1. SrCaPb (space group Pnma), In on the Pb site (In_Pb), 1-in-8 replacement: PET-OMat-S+D3(BJ) (machine-learned potential) substitutional energy 0.82 eV
2. Sr₂AgGeSi₂ (space group Fmmm), Ga on the Si site (Ga_Si), 1-in-8 replacement: vdW-DF3-opt1 (remark: doubtful: it includes the strain energy of another functional's geometry) substitutional energy 0.08 eV
3. ScHf₂Rh₄Zn (space group R3̄m), Hg on the Zn site (Hg_Zn), 1-in-4 replacement: rev-vdW-DF2 (remark: doubtful: it includes the strain energy of another functional's geometry) substitutional energy 0.88 eV
4. FeNi₆Ge (space group P4/mmm), Mn on the Fe site (Mn_Fe), 1-in-4 replacement: PBEsol substitutional energy -0.08 eV
5. Ca₂PtPd (space group P4/mmm), Ag on the Pd site (Ag_Pd), 1-in-8 replacement: r2SCAN substitutional energy 0.57 eV
6. Hf₃VC₄ (space group Pm3̄m), Mn on the Hf site (Mn_Hf), 1-in-12 replacement: PET-OMat-S (machine-learned potential) substitutional energy 3.32 eV
7. Ca₂GeS₄ (space group P2₁), As on the S site (As_S) (site 3 of 4), 1-in-16 replacement: HSE06 substitutional energy 2.33 eV
8. tetragonal BaO₂ (space group I4/mmm), Si on the O site (Si_O), 1-in-16 replacement: r2SCAN substitutional energy 4.15 eV